First-principles data

Compound, Space group, System, Functional, Surface formation energy [J m-2]
(101̄2) yttrium hexacyanocobaltate surface, P6₃/mmc, nonmagnetic calculation, LDA, 0.7
(2 1 3) AgCd₂AlO₄ surface, I4̄2m, -, r²SCAN, 1.1